Calculated properties

We ran r²SCAN on trigonal Mg4S2SeTe (space group P3m1) and found that its lowest ω_opt(Γ) (< 0 if imaginary) is 38.80 1/cm.
We ran LDA on orthorhombic Ti2GeO6 (space group C222) (+2.4% uniaxial strain along [100], other dimensions held) and found that its calculated smallest direct gap is 3.628 eV.